Q: What does HSE give for V_O⁰ in O6 Pb1 Ru2 (space group P-31m, #162) (27-atom cell) (remark: doubtful: the cell isn't fully relaxed)?
A: The theoretical electronic gap between occupied and empty levels is 0.000 eV.

Q: What does DD-PBE0 give for Re_Mg in calcium titanate-type magnesium aluminate (1 in 6)?
A: The theoretical electronic gap between occupied and empty levels is 3.993 eV, the total magnetization of the cell is 1 μ_B and the highest spin magnetic moment among all atomic sites is 0.925 μ_B.

Q: What does PBEsol0 give for Ni_Cd in cadmium silicon phosphide chalcopyrite (1 in 10)?
A: The theoretical electronic gap between occupied and empty levels is 1.638 eV.

Task: estimate the GGA-PBEsol result for Al2 As1 Ga4 Sb5 (space group P3m1, #156).
Answer: theoretical electronic gap between occupied and empty levels 0.000 eV

Q: What does r²SCAN give for Li6 Nb2 O6 P1 (space group P1, #1) (close pair)?
A: The theoretical electronic gap between occupied and empty levels is 0.675 eV.

Q: What does PBE0 give for a neutral P-on-Hg antisite in AgHgPS4 (space group Pc) (28-atom cell)?
A: The theoretical electronic gap between occupied and empty levels is 1.783 eV, the total magnetization of the cell is 1 μ_B and the highest spin magnetic moment among all atomic sites is 0.300 μ_B.

Task: estimate the HSE result for Ti_Hf in Hf1 Zn5 Zr4 (space group P4/mmm, #123) (1 in 4).
Answer: theoretical electronic gap between occupied and empty levels 0.000 eV

Task: estimate the PBEsol+D3 result for Al9 As2 Ge1 In2 Sb10 (space group Pm, #6) (close pair).
Answer: theoretical electronic gap between occupied and empty levels 0.000 eV

Task: estimate the r²SCANh result for Y substituting for Mg in Mg2C (space group Fm-3m) (1 in 32).
Answer: theoretical electronic gap between occupied and empty levels 0.000 eV

Q: What does HSE give for Fᵢ⁰ in Mg1 O2 Zn1 (space group P2/m, #10) (32-atom cell)?
A: The theoretical electronic gap between occupied and empty levels is 0.000 eV.

Q: What does HSE give for V_Mg⁰ in Cu2 Mg1 O4 (space group I4₁/amd, #141) (28-atom cell)?
A: The theoretical electronic gap between occupied and empty levels is 0.757 eV, the total magnetization of the cell is 2 μ_B and the highest spin magnetic moment among all atomic sites is 0.439 μ_B.

Task: estimate the TM result for stannite Cu2CdGeSe4 (space group I-42m).
Answer: theoretical electronic gap between occupied and empty levels 0.025 eV

Q: What does r²SCAN give for Ga2 Hg1 Po4 (space group I-4, #82)?
A: The theoretical electronic gap between occupied and empty levels is 0.147 eV.

Task: estimate the r²SCANh result for kesterite-type Cu₂ZnGeTe₄.
Answer: theoretical electronic gap between occupied and empty levels 0.599 eV

Q: What does DD-PBE0 give for V_Sn⁰ (site 2 of 2) in Au4 Hf2 Sn4 Zr1 (space group I-42m, #121) (33-atom cell)?
A: The theoretical electronic gap between occupied and empty levels is 0.107 eV.

Task: estimate the HSE12 result for Sn_S⁰ (site 5 of 9) in Ge2 S9 Se1 Sn8 (space group P1, #1) (40-atom cell).
Answer: theoretical electronic gap between occupied and empty levels 0.000 eV